crystal & symmetry & functional & magnetic moment per atom [μB/atom] \\
\hline
TlNiF6 & R-3 & HSE06 & 0.1 \\